When one Na atom on free-standing monolayer 1H-MoS2 with two S vacancies, one in each face and as close as they can be, at 4% biaxial tension (at the transition state for passing through) is calculated with r2SCAN+rVV10 (remark: the spin state depends on the k-mesh; the highest hop lies on one face, not in the crossing), the atomic moment of sodium by Hirshfeld analysis is 0.04 μB and the total magnetisation is 1 μB.